Calculated properties

Compound	Space group	Case	Functional	Result
Fr1 Sc1 Te2	P63/mmc, no. 194	-	DFT-r2SCAN	volume 37.1 Å³ per atom
In1 Se2 V1	P-6m2, no. 187	-	OFR2	volume 21.2 Å³ per atom
Ir1 Sc2	I4/mmm, no. 139	-	DFT-PBEsol	ρ × λ (directional average) 11.92 10⁻¹⁶ Ω m²; ρλ figure of merit for basal-plane transport 16.26 10⁻¹⁶ Ω m²; ρλ product along [001] 7.771 10⁻¹⁶ Ω m²; Poisson's ratio (Hill) 0.285; polycrystalline P-wave velocity 4.313 km/s; transverse acoustic velocity v_T in polycrystalline form 2.364 km/s
Nb1 S8 W3	R-3m, no. 166	-	BEEF-vdW	E_form -0.68 eV atom⁻¹
Mg3ZnSeTe3	Cm	-1.5% biaxial strain in the (100) plane	DFT-PBEsol	lowest zone-center optical phonon frequency (negative if imaginary) 35.74 cm⁻¹
S6 Sn3 Te2 Zr1	P3m1, no. 156	-	optPBE-vdW	E_form -0.63 eV atom⁻¹
C1 Mo2 N2 Ti1	P3m1, no. 156	-	DFT-PBEsol	electronic density of states near the Fermi level (within about 0.2 eV) 0.391 states/eV per atom; spin polarization around the Fermi energy -5.42 %; isotropic shear modulus μ (Hill approximation) 208.8 GPa; polycrystalline Young's modulus (Hill) 518.3 GPa; elastic tensor component C11 596.2 GPa; elastic tensor component C12 223.5 GPa
Pt1 S1 Te3 Ti1	P3m1, no. 156	-	DFT (LDA)	electronic density of states near the Fermi level (within about 0.2 eV) 0.792 states/eV per atom; spin polarization around the Fermi energy 25.82 %; maximum local spin moment 0.183 Bohr magnetons
La1 N2 Rh2 Sr1	P-4m2, no. 115	-	DFT-r2SCAN	lowest zone-center optical phonon frequency (negative if imaginary) 81.75 cm⁻¹
c-In2O3	-	(001) in-plane biaxial strain of -1.2%	DFT-PBEsol	lowest zone-center optical phonon frequency (negative if imaginary) 93.71 cm⁻¹
S1 Se1 Sn1	P2/m, no. 10	-	DFT (LDA)	volume 23.7 Å³ per atom
Ga4 La1 Sr1	I-4m2, no. 119	fixed SrLaSi4 cell	DFT-r2SCAN	electronic density of states near the Fermi level (within about 0.2 eV) 0.687 states/eV per atom; Drude ħω_p (rms average over x, y and z) 4.062 eV; in-plane Drude plasma frequency 3.675 eV; Drude ħω_p (c-axis component) 4.743 eV; ρ × λ (directional average) 14.42 10⁻¹⁶ Ω m²; ρλ figure of merit for basal-plane transport 16.48 10⁻¹⁶ Ω m²
BaLaCuS2Te	Cmcm	-	DFT-HSE06	crystallographic density D_x 4.924 g cm⁻³; ⟨d_NN⟩ 2.639 Å; lattice parameter a 4.235 Å; cell parameter along the b axis 14.52 Å; c-axis length 11.66 Å; average distance from Te to its 2 nearest neighbors 2.671 Å
C1 Hf1 S1 Zr1	R3m, no. 160	-	DFT-HSE06	volume 15.0 Å³ per atom
Ga1 Na1 Te2	I-42d, no. 122	-	DFT-HSE06	computed band gap 2.32 eV
B2 Ga1 N4 Sc1	Cmmm, no. 65	-	DFT-PBEsol	E_form 0.22 eV atom⁻¹